Simulation summary

| Compound | Space group | Theory | Absorptive part of the interband relative permittivity at 3 eV | Absorptive part of the interband relative permittivity at 5 eV |
|---|---|---|---|---|
| Ba2SrPd | Immm | r²SCAN+rVV10 | 3.5 | 2.2 |